DFT results

crystal & symmetry & system & theory & remark & ΔE_sub [eV] \\
\hline
In3Ga3Se2Te4 & Cm, no. 8 & As_Te (site 2 of 4), site fraction 1/12 & r²SCAN+D3(BJ) & - & 1.15 \\
GaAl & R-3m, no. 166 & Hg_Ga, site fraction 1/25 & SevenNet-l3i5 (machine-learned potential) & doubtful: it relaxed to a cell whose proportions differ from the given one's by over 8% & 0.31 \\